DFT results

Crystal	Symmetry	Case	Theory	Remark	Specific surface energy [J m⁻²]
titanium iron antimonide (TiFeSb)	Pnma	(101) surface plane	r2SCAN meta-GGA	-	0.98
scandium platinum tin telluride (Sc₂Pt₂SnTe)	P-4m2	(101) surface plane	r2SCAN+rVV10	may be polar	1.47
Y₃N₂H₃ (01-18) surface	R-3m	-	r2SCAN meta-GGA	-	1.09
Sc₃Ti₄WTc₄Ru₄ (111) surface	Fm-3m	-	r2SCAN meta-GGA	-	2.47
AuIn17Sb6S36	Pm	(111) surface	r2SCAN meta-GGA	perhaps lowered by a distortion	0.26
rhenium germanide (Re₅Ge₃)	I4/mcm	(100) surface plane	r2SCAN meta-GGA	perhaps lowered by a distortion	1.22
Ti3Mo2Tc2	R-3m	(02-21) surface	r2SCAN meta-GGA	-	2.96
SnS2	R-3m	(0001) surface	r2SCAN+rVV10	-	0.13
samarium gold silicide (SmAu₄Si₂)	Cmmm	(131) surface plane	r2SCAN meta-GGA	-	1.01
NaO2	Pnnm	(111) surface	r2SCAN meta-GGA	-	0.35
lithium yttrium antimonide (Li₃YSb₂)	P-3m1	(01-11) surface plane	r2SCAN+rVV10	-	0.67
BiNiO(AsO₄)	P-1	(001) surface plane	r2SCAN meta-GGA	-	0.70